With r2SCAN, we obtain for normal spinel dizinc stannate a lowest zone-center optical phonon frequency (negative if imaginary) of 113.8 cm-1.